Simulation summary

rhombohedral Br<sub>8</sub>PbTl<sub>6</sub> (R-3, #148) by HSE06 => calculated band-gap energy 3.62 eV
tetragonal CaPb<sub>4</sub>Te<sub>5</sub> (I4/m, #87) by r²SCAN => clamped-ion permittivity ε<sub>∞</sub> computed with the r2SCAN functional 17.17
B2 WMo (Pm-3m) by r²SCAN => rigidity modulus 143 GPa, Young's modulus of elasticity 371 GPa
orthorhombic GeHf<sub>3</sub>N (Cmcm, #63) by r²SCAN => magnetization M 0.00 μ_B/atom
Dy2HfRu3 (P4/mmm) by PBEsol => E<sub>f</sub> -0.44 eV/atom
(110)-oriented orthorhombic HfNb<sub>3</sub>Ti<sub>2</sub> surface (Cmmm, #65) by PBEsol => surface energy per unit area 2.09 J m⁻²
Ta2W3Si10 (C2/m) by HSE06 => calculated band-gap energy 0.00 eV
(110)-oriented CaF2-type NiSi<sub>2</sub> surface, treated as non-magnetic by r²SCAN => vacuum work function 4.61 eV; vs observed: NiSi2 (Fm-3m): work function = 5.03 eV
cubic CaCl<sub>2</sub> (Fm-3m, #225) by PBE0 => calculated direct band gap 7.04 eV, theoretical density 2.43 g/cm³, formation energy ΔE<sub>cp</sub> relative to the most competing phases 51 meV/atom; vs observed: CaCl2 (Pnnm): band gap = 10.5 eV (single crystal, XPS and quantum yield); CaCl2 (hydrophilite, Pnnm): density = 2.15 g/cm³
(11-1)-oriented monoclinic Na<sub>2</sub>P<sub>3</sub>Pd<sub>5</sub> surface (C2/c, #15) by r²SCAN => vacuum work function 3.14 eV
monoclinic N<sub>2</sub>O<sub>5</sub>Zr<sub>4</sub> (C2/c, #15) by r²SCAN => E<sub>f</sub> -3.07 eV/atom
cubic LaO<sub>4</sub>Sr<sub>3</sub> (Pm-3m, #221) by PBEsol => rigidity modulus 62 GPa, Young's modulus of elasticity 156 GPa